First-principles data

## Aurivillius-phase strontium bismuth tantalate (Cmc2₁, orthorhombic), substitutional Au on the Bi site (AuBi)
G0W0 from r2SCAN + r2SCAN relaxation energies results
remark: spin-orbit coupling matters here, and is left out; less sure for a partly filled d or f shell; the host's gap is unsure; not converged with the cell's size; not checked against measurements
trap level Et − Ev (0/2-): 2.58 eV

## adsorbate-free Al (111) facet, surface Al atom (bonded to 6 Al, and to Cl of the adsorbate; 0.4 Å above the adsorbate-free surface's top heavy atom) beside reacted Si2Cl6 (split into Cl5Si2 (on Al) and Cl (on Al)), coverage 0.91 per nm²
r2SCAN ΔSCF on r2SCAN+rVV10 geometries results
remark: its lab check passed, but had no case like this; other products may be lower
Al 2p3/2 core-level binding energy relative to EF (calibrated against one experimental peak): 73.03 eV
Al 2p3/2 core-level shift with respect to the substrate line: 0.38 eV
Al 2p3/2 XPS shift due to initial-state effects, measured from the substrate's own peak: 0.32 eV
screening component of the substrate-referenced aluminum 2p3/2 binding-energy shift: 0.06 eV

## Si2N2O on Si(001), Si dangling bond (backed by three Si, a centre of the Pb family) with N in place of the Si near the interface, 0.9 Å into the Si from interface 1
HSE results
remark: one site in one model
total spin moment in charge state +1: 1 Bohr magnetons
shortest bond distance from the N atom, to a neighbouring Si, charge state +1: 1.656 Å
q_IAO(N), charge state +1: -1.03 e
maximum Hirshfeld spin moment on a single atom (Si), charge state +1: 0.25 Bohr magnetons

## adsorbate-free β-Si₃N₄(0001), F atom (bonded to C, and to Si of the surface) of intact adsorbed octafluorocyclobutane, coverage 0.67 per nm²
HSE06 ΔSCF on r2SCAN+rVV10 geometries results
remark: its lab check passed, but had no case like this; the surface is metastable, as it has a lower form; at best metastable, as a reacted form is lower
F 1s core ionization energy (relative to the vacuum level of the surface with no adsorbate, calibrated using one experimental peak): 694.86 eV

## hydroxyl-terminated β-Ga₂O₃(010), 5.8 terminal OH and 5.8 bridging OH per nm², reaction O-GaEt2* + OH → O-GaEt(OH)* + Et (ligand's substitution by a radical; following O-H* + GaEt3 → O-GaEt2* + C2H6; the grafted Ga is bonded to one O and one OH of the surface), 1.37 nm² cell
RPBE//r2SCAN+rVV10 results
remark: not checked against measurements; no saddle was found; the path ends above the lowest product, and the step's own rise may be far lower
max(Ej − Ei) over all states i and later states j of the reaction path, including the desorbed state: 0.00 eV

## amorphous ZrO2 on amorphous Al2O3, Zr atom (bonded to 6 O at 2.01 to 2.15 Å; 2.2 Å from the defect's centre; 4.7 Å into the amorphous ZrO2 from the other interface) at an O vacancy (charge +2; 5.5 Å into the amorphous ZrO2 from the interface) in a stack
HSE06 ΔSCF results
remark: atoms' shifts narrowly missed their lab check; one small model of the interface; includes a wider rearrangement of the stack
Zr 3d CLS vs. the same atom with the defect absent: 0.18 eV

## Mn substituting for Al at the Σ3 (112)[1-10] symmetric tilt grain boundary in L12 Al3Sc, 1.22 solute atoms per nm²
r2SCAN + Landauer transport results
remark: this method missed its lab check on pure metals' clean boundaries; what a magnetic solute adds depends strongly on the functional; may not be converged
ΔRA relative to the clean boundary: 0.12 fΩ m²
resistance-area product: 1.90 fΩ m²
average electron reflection coefficient: 51.7 %
Landauer conductance per unit area: 0.2716 ×10¹⁵ S/m²

## α-Al2O3 (R-3c), Li on Al's site, net spin 1 μB at charge -1 and 0 μB at charge -2
r2SCAN + one-dimensional multiphonon theory with HSE06 coupling results
remark: less sure for a partly filled level; from an extrapolated curve; near or past the s-wave limit, so it only shows fast capture; such values missed their lab check badly, and real capture can be far faster
σp (direct multiphonon, 300 K, q = -2): 3.6e-14 cm²

## MoS₂ (2H polytype, P63/mmc) containing 7.7×10²⁰ Si atoms per cm³ on 2.08% of its S lattice sites, bulk layered crystal, periodic array of neutral dopants, at the undoped r2SCAN+rVV10 lattice, no spin-orbit coupling
r2SCAN on r2SCAN+rVV10 geometries results
remark: not checked against measurements; the valence band edge is ill-defined
theoretical in-gap impurity band centroid above the valence band edge: 0.20 eV
theoretical lower edge of the in-gap impurity band relative to the VBM: 0.12 eV
theoretical upper edge of the in-gap impurity band relative to the VBM: 0.37 eV
fractional occupation of the impurity band in the band gap: 0.0 %
percentage silicon character of the dopant-induced band in the gap: 21 %
total projected weight of the in-gap impurity states on Si's neighbors: 23 %

## a-InZnO (In:Zn = 1:3), O atom (bonded to 1 In and 3 Zn; 3.40 Å from the defect) at an O vacancy holding one H (charge -1; as H on metal; the missing O was bonded to 1 In and 3 Zn; nearest metals Zn at 1.9 Å, Zn at 2.1 Å, Zn at 2.1 Å, In at 2.2 Å and Zn at 3.1 Å)
r²SCAN results
remark: such values missed their lab check; a learned potential made the glass; it may ionize in a larger cell; metals trap two of the electrons, and in HSE06 such forms are almost never as stable as charge +1; the sign means little, as η is near 1
electric quadrupole coupling constant C_Q of the O-17 nucleus: 2.01 MHz
electric-field-gradient (EFG) asymmetry η: 0.90

## CrO₂Cl₂ + SiH₂Cl₂ → CrH(O)₂Cl + SiHCl₃ (gas-phase ligand exchange)
transition-state theory with Eckart tunneling on ωB97M-V//ωB97X-D3(BJ) results
remark: not checked against measurements
log10 of the per-collision reaction probability at 100 °C in the high-pressure limit: -20.2
log10 of the per-collision reaction probability at 200 °C in the high-pressure limit: -17.1
log10 of the per-collision reaction probability at 300 °C in the high-pressure limit: -15.1
log10 of the per-collision reaction probability at 400 °C in the high-pressure limit: -13.7

## otherwise hydrogen-covered germanium (001)-(2×1) surface, reaction SnCl3* + H* → SnCl2* + HCl(g) (elimination from an adsorbed fragment; the group's Cl leaves with the other site's H) at the two atoms of one dimer (Ge-SnCl3 and Ge-H), 2.56 nm² cell
rev-vdW-DF2//r2SCAN+rVV10 results
remark: not checked against measurements; the surface rearranged as it relaxed
reaction energy to infinitely separated products (best site among those sampled): 0.89 eV

## V_O–N pair near the amorphous SiO₂/β-Ga₂O₃(2̄01) heterointerface, 1.0 Å into the β-Ga2O3 from interface 1
HISS results
remark: one site in one model; includes a wider rearrangement of the stack; not checked against measurements
binding energy of N relative to a free N atom (positive if bound), charge state +2 before and after binding: 1.60 eV
binding energy of N relative to a free N atom (positive if bound), charge state +1 before and after binding: 3.90 eV

## OH-terminated a-SiO₂, 4.1 OH/nm², etch step (*O)2SiF(OH) + HF(g) + NH3(g) → (*O)2SiF2 + H2O(g) + NH3(g) (HF replacing OH, with NH3 as the proton's relay), at a site where one Si atom starts bonded to F at 1.59, O at 1.59, O at 1.61, O at 1.63 Å, 1.45 nm² cell
RPBE//r2SCAN+rVV10 results
remark: not checked against measurements; one patch of a glass that a learned potential made; one site of one small amorphous model; the reference surface relaxed to a lower form; the surface is metastable, as it has a lower form
energy of the separated products relative to the separated reactants: -0.17 eV

## gas-phase reaction GaH2(SiH3) → GaH + SiH4
transition-state theory on CCSD(T)//PBE0-D3(BJ) results
remark: not checked against measurements
log10 of the high-pressure-limit unimolecular rate constant k∞ in s⁻¹ at 300 °C: -1.2
log10 of the high-pressure-limit unimolecular rate constant k∞ in s⁻¹ at 400 °C: 0.8

## Si(NHSiH₃)(NH₂)₂-NHSiH₃ + HO₂⁻ (O-O intact) in aqueous solution, Si-N bond cleavage (silicon nitride cluster model), 3 further explicit waters, etchant at 1 mol/L, associative path
B3LYP-D4/C-PCM results
remark: this method missed its lab check; ωB97M-V's Si-N barriers are far below those from measured etch rates
free energy rise between the two structures that determine the ωB97M-V barrier (25 °C): 69.1 kJ mol⁻¹